As measured, Zn0.6Mg0.4O (alloy, wurtzite, P63mc) has an optical gap of 4.35 eV (film, 298 K, approximate, excitonic absorption edge, barrier layers, optical transmittance). We ran PBEsol on rhombohedral Mg2Zn3O5 [R3m, #160] ((11-20) biaxial strain, ε = -1.5%) and found that its calculated band gap is 1.16 eV.

We ran PBE0 on orthorhombic KLaZr2O6 [Amm2, #38] and found that its calculated band gap is 5.56 eV.

We ran LDA on orthorhombic MgCd2Zn2Te5 [Imm2, #44] ((001) biaxial strain, ε = +1%) and found that its calculated band gap is 1.05 eV.

We ran r²SCAN on NaSi [I41/acd] and found that its calculated band gap is 0.97 eV.

When tetragonal ScGaAs2O8 [P-4, #81] (with the lattice vectors of ScGaP2O8) is calculated with PBEsol, the calculated band gap is 3.98 eV.

We ran TPSS on Nb2W2Mo [Cm] and found that its calculated band gap is 0.00 eV.

When trigonal TaNbC [P3m1, #156] (under uniaxial strain of +3% in the [0001] direction) is calculated with PW91, the calculated band gap is 0.00 eV.

In experiments on Se (grey (trigonal), P3121) at ambient pressure, the band gap is 1.8 eV. We ran SCAN on monoclinic Se (selenium) [C2/m, #12] (at a pressure of 1.5 GPa) and found that its calculated band gap is 0.00 eV.

We ran PBEsol on trigonal Cu2ZrSb2 [P-3m1, #164] and found that its calculated band gap is 0.00 eV.

We ran PBE on monoclinic YSc3InN5 [Cm, #8] and found that its calculated band gap is 0.71 eV.

We ran PBE on cubic RuMn [Pm-3m, #221] and found that its calculated band gap is 0.00 eV.

When monoclinic ScAlN2 [C2/m, #12] is calculated with r2SCAN+D3(BJ), the calculated band gap is 0.92 eV.

We ran HSE06@PBE on trigonal MoSeTe [P-3m1, #164] and found that its calculated band gap is 0.81 eV.

We ran PBEsol on trigonal CdZnS2 [P3m1, #156] and found that its calculated band gap is 1.20 eV.

When SiO2 (quartz, P3121) is measured, the band gap is 9.0 eV (approximate). We ran LDA on alpha-cristobalite SiO2 [P41212] and found that its calculated band gap is 6.96 eV.

When rhombohedral SnZrO3 [R3m, #160] ((0001) biaxial strain, ε = +0.5%) is calculated with PBE+D3(BJ)-ATM, the calculated band gap is 2.76 eV.